First-principles data

Formula	System	Functional	Remark	Al 2p3/2 BE (vs. E_vac of the adsorbate-free surface, one-point calibration to experiment) [eV]
pristine α-Al₂O₃(0001)	surface Al atom (bonded to 5 O; 1.6 Å below the adsorbate-free surface's top heavy atom) beside reacted WF6 (split into F4W (on Al and O) and 2 × F (on Al)), θ = 0.73 nm⁻²	r2SCAN ΔSCF on r2SCAN+rVV10 geometries	its lab check passed, but had no case like this; its calibration, in a metal, may not carry over; other products may be lower	79.54